Computed values

Formula	Space group	Case	Method	Result	lab value
ScTe	Fm-3m, #225	-	r²SCAN	density 5.62 g/cm³; cohesive energy 4.41 eV/atom; states at Fermi level 0.749 per eV per atom	ScTe (hexagonal, P63/mmc): density 5.65 g/cm³ (298 K)
Sc7Si2Te2	Imm2	species: CH4 O2	r²SCAN	energy given off on taking up CH4 4.48 eV per molecule; mass that the first step takes up as CH4 1.4 %; energy given off on taking up O2 12.67 eV per molecule; mass that the first step takes up as O2 6.4 %	-
Zr8Sn4CN3	P-3m1	-	r²SCAN	density 7.46 g/cm³; energy above competing phases 42 meV/atom; cohesive energy 6.15 eV/atom; states at Fermi level 0.39 per eV per atom	-
G-phase MnAl12(111) slab	-	-	r²SCAN	surface energy 1.17 J/m²	-
CuMgP2O7	P-1, #2	-	r²SCAN+U+rVV10	formation energy -2.39 eV per atom	-
PdTa3S6	P6322, #182	no spin	r²SCAN+rVV10	formation energy -1.11 eV per atom	-
Sc4SiTe3(10-1) slab	P2/c, #13	-	r²SCAN	surface energy 0.53 J/m²	-
AlSiS	R-3m, #166	-	r²SCAN+D4	energy of a vacancy of S in a face 4.48 eV	-